First-principles data

We ran LDA on Zn2Sn2SSe2Te (Pmm2) (remark: doubtful: it includes the strain energy of another functional's geometry) and found that its formation enthalpy is -0.31 eV/atom.
We ran GFN1-xTB (tight binding) on Ge (#206) and found that its DOS within ~0.4 eV of EF is 0.256 states/eV per atom and its ω_max(Γ) of the simulation cell is 228.8 cm-1.